crystal	symmetry	method	remark	E_mix (ref. HfN and HfC, both Fm-3m) [meV per atom]
Hf4C3N	#221	WC	doubtful: it includes the strain energy of another functional's geometry	-55.44